According to ωB97X-D3(BJ), a ligand-exchange intermediate for Co(CH₂CHCH₂)(CO)₃(g) + Al(C₂H₅)₃(g) → Co(C₂H₅)(CO)₃(g) + Al(CH₂CHCH₂)(C₂H₅)₂(g) (spin singlet, original and newly formed bonds coexisting) has an Al–C distance (bond formed in the reaction) of 2.36 Å and a Mayer bond order (MBO) of the Al–C bond created during the reaction of 0.64.
At the ωB97X-D3(BJ) level, the reactant complex of the gas-phase ligand exchange YCp3 + AlCl3 → YCp2Cl + AlCpCl2 (spin multiplicity 1) shows an Al–C distance (bond formed in the reaction) of 2.16 Å and a Mayer bond order (MBO) of the Al–C bond created during the reaction of 0.60.
At the ωB97X-D3(BJ) level, the transition state of the gas-phase ligand exchange NbH3Cp2 + AlCl3 → NbH3CpCl + AlCpCl2 (step 2 of 2 along the singlet reaction coordinate) shows an Al–C distance (bond formed in the reaction) of 2.11 Å and a Mayer bond order (MBO) of the Al–C bond created during the reaction of 1.45.